Simulation summary

According to r2SCAN ΔSCF, a Ti atom (bonded to 5 N at 2.05 to 2.12 Å; 2.3 Å from the defect's centre; in the electrode's outer plane) at an O vacancy (2.2 Å into the monoclinic HfO2(010) from the electrode's outer plane) in a stack of monoclinic HfO2(010) between TiN(001) electrodes (remark: atoms' shifts narrowly missed their lab check; one small model of the interface; the stack has a lower, rebuilt form) has a XPS binding-energy shift of Ti 2p from the same atom's defect-free value of -0.18 eV.